{"formula": "substitutional fluorine impurity (F_O) in low-density (5.24 g cm⁻³) amorphous InGaZnO4", "case": "Fermi energy at the conduction band edge, ½F2 and ½O2 reference states, O site formerly bound to Ga (1.82 Å), Zn (1.90 Å), In (2.11 Å)", "xc": "HSE06", "remark": "a learned potential made the glass; not checked against measurements; one site in one model; in a larger cell the conduction band may take its electrons", "energy required to form the defect in charge state -1 [eV]": -0.11}
{"formula": "hydroxylated α-cristobalite SiO2(101) (single silanols, 4.9 OH/nm²)", "case": "band of the bend of OH bonded to two Hf (the higher in wavenumber of 2 such; one mode per cell) at the reacting site after the step Hf-O-H* + HfCl4 → Hf-O-HfCl3* + HCl (earlier: HfCl4 binds at O-H and loses Cl as HCl, then H2O replaces the grafted group's Cl with OH, releasing HCl (three times)), 1.6 nm² supercell", "xc": "rev-vdW-DF2", "remark": "not checked against measurements; the product may have lower forms", "integrated IR absorption intensity per cell, polarised along the surface normal [km/mol]": 47}
{"formula": "a free-standing (001) film of 3 cation layers cut from polar orthorhombic (Pca21) HfO2", "case": "polar axis c, bare", "xc": "LDA on r2SCAN+rVV10 geometries", "remark": "not checked against measurements", "bulk energy of the parent phase with respect to monoclinic P21/c bulk [meV per cation]": 48.6}
{"formula": "the reaction CH2N* → HCN* + H* on Ru(10-15)", "xc": "RPBE//rev-vdW-DF2", "remark": "not checked against measurements", "reaction energy with each species adsorbed separately [eV]": -0.49}